Computed values

Task: estimate the DFT (r2SCAN) result for MoPd2Pt (I4/mmm).
Answer: resistivity–mean free path product along the worst axis 19.9 ×10⁻¹⁶ Ω m²